First-principles data

HSE06 hybrid DFT gives interstitial vanadium in silicon-I (charge +1, spin 2, about D2d symmetry, nucleus: Si with 4 Si at 2.35 to 2.42 Å and 1 V at 2.75 Å, 2.75 Å from the atom with the most spin, mean of 2 alike) (remark: the ground state is unsure; the isotropic part lacks core polarization) a ²⁹Si HFC A_xx (principal value of smallest magnitude) of -2.59 MHz, a ²⁹Si A-tensor principal component of second-largest magnitude of 3.56 MHz and a largest-magnitude principal component of A(²⁹Si) of 3.67 MHz.